Calculated properties

Ti₆Sn₂O in #225 | PET-OMat-S (machine-learned potential) | lowest optical-branch frequency at the BZ center (negative for an imaginary mode): 101.4 cm^-1
ZrSn₆ in #225 | GGA-PBEsol | lowest optical-branch frequency at the BZ center (negative for an imaginary mode): 28.36 cm^-1